With PET-MAD-S 1.6 (machine-learned potential), we obtain for cubic Ca$_{3}$Ga (Fm$\bar{3}$m, No. 225) a volume of 30 Å³ per atom.
With rev-vdW-DF2, we obtain for WZrSe3Te (P3m1) a density of 7.404 g/cm^3, an average nearest-neighbour interatomic distance of 2.660 Å, a length of lattice vector a of 3.550 Å, a c-axis lattice parameter of 13.14 Å and a mean Zr-site bond distance (CN = 6) of 2.682 Å.